With r2SCAN+rVV10, we obtain for Hg₇In₃₂CrSe₂₄(100) surface in P1, No. 1 a surface energy of 0.5 J/m2.
With r2SCAN+rVV10, we obtain for Cu₂TiTe₃(201̄) surface in C2/m, No. 12 a surface energy of 0.3 J/m2.
With r²SCAN, we obtain for LaMgNi₂Ge₂(0001) surface in P3̄m1, No. 164 (non-spin-polarized) a surface energy of 1.4 J/m2.
With r²SCAN, we obtain for Ac₂BiO₂(103) surface in I4/mmm, No. 139 a surface energy of 0.7 J/m2.
Calculations on W₂₄Mo₇Sb(311) surface in Fm3̄m, No. 225 with r²SCAN yield a surface energy of 3.6 J/m2.
Calculations on CdMn₇O₁₂(321) surface in Im3̄, No. 204 with r²SCAN (remark: perhaps lowered by a distortion) yield a surface energy of 1.3 J/m2.
Calculations on the (101) surface of SmNi2Sn2 in P21/m (no spin) with r²SCAN yield a surface energy of 1.2 J/m2.
Calculations on PbAl₂S₄(023) surface in Cccm, No. 66 with r²SCAN yield a surface energy of 0.3 J/m2.
Calculations on the (221) surface of Cu3AsSe3S in Cm with r²SCAN yield a surface energy of 0.3 J/m2.
Calculations on the (110) surface of RbB3O5 in P212121 with r²SCAN yield a surface energy of 0.6 J/m2.
With r²SCAN, we obtain for Tm₃CdN(110) surface in Pm3̄m, No. 221 a surface energy of 1.5 J/m2.
With r²SCAN, we obtain for AgGe₁₅Te₈Se₈(3̄11) surface in P1, No. 1 a surface energy of 0.2 J/m2.
With r2SCAN+rVV10, we obtain for LiCaSb(111) surface in F4̄3m, No. 216 (remark: perhaps lowered by a distortion) a surface energy of 0.6 J/m2.
Calculations on Pd₂Te(001) surface in Pnma, No. 62 with r²SCAN yield a surface energy of 0.5 J/m2.
With r²SCAN, we obtain for Hf₄GaC₂(001) surface in Cmcm, No. 63 a surface energy of 2.2 J/m2.
Calculations on the (131) surface of VW4Mo4 in Fmmm with r²SCAN yield a surface energy of 3.5 J/m2.
With r²SCAN, we obtain for the (10-1) surface of LaY3S6 in P21/m a surface energy of 0.8 J/m2.
With r2SCAN+rVV10, we obtain for YReB₄(041) surface in Pbam, No. 55 a surface energy of 2.6 J/m2.
With r²SCAN, we obtain for the (10-10) surface of TiMoN2 in P-6m2 a surface energy of 1.8 J/m2.
Calculations on RbK₂SmV₂O₈(011̄2) surface in P3̄m1, No. 164 with r²SCAN yield a surface energy of 0.5 J/m2.
With r²SCAN, we obtain for LiZn₂AlSe₄(102) surface in I4̄2m, No. 121 a surface energy of 0.5 J/m2.
Calculations on Sc₃RhAl₃Ge₂(101̄0) surface in P6̄2m, No. 189 with r2SCAN+rVV10 yield a surface energy of 1.6 J/m2.
Calculations on Y₃Pt₂Ga₉(001) surface in Immm, No. 71 with r²SCAN yield a surface energy of 1.4 J/m2.
Calculations on cubic Li₃Sb(110) surface with r2SCAN+rVV10 yield a surface energy of 0.7 J/m2.
Calculations on La₂Pt₃Si(202̄5) surface in R3̄m, No. 166 with r²SCAN yield a surface energy of 0.9 J/m2.
With r²SCAN, we obtain for Nb₆OsPd(312) surface in Pm3̄, No. 200 a surface energy of 2.7 J/m2.
With r2SCAN+rVV10, we obtain for cubic Li₃Bi(331) surface in Fm3̄m, No. 225 a surface energy of 0.6 J/m2.
With r²SCAN, we obtain for Nb₆Si₅(010) surface in Ibam, No. 72 a surface energy of 2.1 J/m2.
Calculations on AgCd₂InSe₄(001) surface in I4̄2m, No. 121 with r²SCAN yield a surface energy of 0.4 J/m2.
With r²SCAN, we obtain for Ni₅GaAl₂(221) surface in Cmmm, No. 65 (non-spin-polarized) a surface energy of 1.8 J/m2.
With GGA-PBEsol, we obtain for Hf₆Ni₈Be₁₅(100) surface in Fm3̄m, No. 225 (non-spin-polarized) a surface energy of 2.5 J/m2.
Calculations on the (101) surface of Fe5Co in Cmmm with r²SCAN yield a surface energy of 2.7 J/m2.